First-principles data

With r2SCAN, we obtain for fluorite-type Al2Cu in Fm-3m a D(E) averaged from about 0.4 eV below to about 0.4 eV above E_F of 0.259 states/eV per atom.
Calculations on the point defect Sb_Si in SrAlSi in P-6m2, #187 (1 in 8) with SCAN yield a D(E) averaged from about 0.4 eV below to about 0.4 eV above E_F of 0.393 states/eV per atom.
Calculations on the point defect V_Sb× in Pt6InSb in P4/mmm, #123 (32-atom cell) with PBEsol yield a D(E) averaged from about 0.4 eV below to about 0.4 eV above E_F of 0.607 states/eV per atom.
Calculations on the point defect Li_Hg× (14-fold site) in Li4MgHg2Ge in R3m, #160 (32-atom cell) with vdW-DF yield a D(E) averaged from about 0.4 eV below to about 0.4 eV above E_F of 0.252 states/eV per atom.
With r²SCAN+D3(BJ), we obtain for a neutral S vacancy (next to 2 Hf and 1 Zr) in HfZrS2Te2 in Pm (24-atom cell) a D(E) averaged from about 0.4 eV below to about 0.4 eV above E_F of 0.419 states/eV per atom.
With optB88-vdW, we obtain for the point defect Ge_Rh× in LaRhGe3 in Fmm2, #42 (under +1.2% of biaxial strain in the (110) plane (on the ordered crystal's own axes), 25-atom cell) a D(E) averaged from about 0.4 eV below to about 0.4 eV above E_F of 0.342 states/eV per atom.
Calculations on the point defect B_i× in cubic Laves phase HfZn2 (24-atom cell) with PBEsol yield a D(E) averaged from about 0.4 eV below to about 0.4 eV above E_F of 0.742 states/eV per atom.
Calculations on the point defect Ge_Sb in A7 Sb (6.25% Ge) with vdW-DF-cx (remark: doubtful) yield a D(E) averaged from about 0.4 eV below to about 0.4 eV above E_F of 0.236 states/eV per atom.
Calculations on I substituting for Se (site 1 of 3) in HfPtSe3Te in Pm (8.33% I) with optB88-vdW yield a D(E) averaged from about 0.4 eV below to about 0.4 eV above E_F of 0.339 states/eV per atom.
With PBE, we obtain for TiInO3 in R3c, #161 a D(E) averaged from about 0.4 eV below to about 0.4 eV above E_F of 0.380 states/eV per atom.
With r2SCAN, we obtain for the point defect V_Ge× in Sr2Ni2SiGe in Pmm2, #25 (24-atom cell) a D(E) averaged from about 0.4 eV below to about 0.4 eV above E_F of 0.695 states/eV per atom.
Calculations on the point defect Ga_Si (next to 4 C) in ordered Si1.5Ge0.5C in I-4m2, #119 (1 in 15) with PBEsol yield a D(E) averaged from about 0.4 eV below to about 0.4 eV above E_F of 0.182 states/eV per atom.
With PBEsol, we obtain for a neutral Tc vacancy in Tc2Al in I4/mmm (27-atom cell) a D(E) averaged from about 0.4 eV below to about 0.4 eV above E_F of 0.569 states/eV per atom.
With PBEsol, we obtain for the point defect F_N in Ti4C3N in Pm-3m, #221 (1 in 4) a D(E) averaged from about 0.4 eV below to about 0.4 eV above E_F of 0.275 states/eV per atom.
With LDA, we obtain for the point defect V_S× in ZrTiS2Se2 in P-3m1, #164 (24-atom cell) (remark: doubtful) a D(E) averaged from about 0.4 eV below to about 0.4 eV above E_F of 0.478 states/eV per atom.
With AM05, we obtain for Zr6NiTe2 in P-62m, #189 a D(E) averaged from about 0.4 eV below to about 0.4 eV above E_F of 0.696 states/eV per atom.
Calculations on the point defect Nb_Ti (14-fold site) in ordered TiGe0.5Si1.5 in P2/c, #13 (25% Nb) with TPSS yield a D(E) averaged from about 0.4 eV below to about 0.4 eV above E_F of 0.295 states/eV per atom.
With r2SCAN, we obtain for HfZr2TiN4 in Pmm2, #25 a D(E) averaged from about 0.4 eV below to about 0.4 eV above E_F of 0.283 states/eV per atom.
With PBEsol, we obtain for a 1T'-TaTe2(010) slab (7.2 Å film) a D(E) averaged from about 0.4 eV below to about 0.4 eV above E_F of 0.514 states/eV per atom.
With r2SCAN, we obtain for the point defect V_N× (next to 5 Sc and 1 Y) in YSc4N5 in I4/mmm, #139 (50-atom cell) a D(E) averaged from about 0.4 eV below to about 0.4 eV above E_F of 0.103 states/eV per atom.
Calculations on a neutral Pb vacancy (next to 1 C) in Pb3C2Ge in P3m1 (24-atom cell) with PBE yield a D(E) averaged from about 0.4 eV below to about 0.4 eV above E_F of 0.321 states/eV per atom.
With LDA, we obtain for an orthorhombic NiGe(010) slab in Pnma, #62 (3.4 Å film) a D(E) averaged from about 0.4 eV below to about 0.4 eV above E_F of 0.647 states/eV per atom.
Calculations on the point defect Zn_Ni in L12 Ni3Fe (1 in 24) with PBE yield a D(E) averaged from about 0.4 eV below to about 0.4 eV above E_F of 0.891 states/eV per atom, an electron spin polarization in an energy window around E_F of -59.74 % and a maximum local spin moment of 2.907 Bohr magnetons.
With PBE, we obtain for RuCu2Al6 in P-3m1, #164 a D(E) averaged from about 0.4 eV below to about 0.4 eV above E_F of 0.378 states/eV per atom.